compound, space group, case, functional, remark, WF [eV], expt.
CoNiSi2, -, "(010) slab, ~12 Å thick, indexed on the ordered crystal's axes, outermost Co replaced by Pt", PBE, -, 4.60, -
NiRuSi4, "P4/mmm, tetragonal", "(101)-oriented surface, 9.5 Å thick layer", PBEsol, -, 5.03, -
SSeTi, "P3m1, trigonal", "free-standing 2D crystal, 2 layers thick", r2SCAN, doubtful, 5.63, -
HfSSe, -, "substitutional I impurity at the Se site (site 1 of 3) in a sheet, 1 out of 9", r2SCAN, doubtful, 4.94, -
β-tin-type InSb, I-4m2, "(100) surface, 14.5 Å film", r²SCAN+SOC, -, 4.35, "InSb (F-43m): work function = 4.77 eV (300 K, photoelectric emission)"
iron palladium (FePd), "R-3m, rhombohedral", "(11-20)-oriented surface, 5.3 Å thick layer", LDA, -, 4.56, -
Cu3Se2, P-421m, "(100) surface, 6.4 Å film", r2SCAN, -, 5.54, -
eta-AuSn4, "Ccce, orthorhombic", "(001)-oriented surface, 12.9 Å thick layer", LDA, -, 4.42, -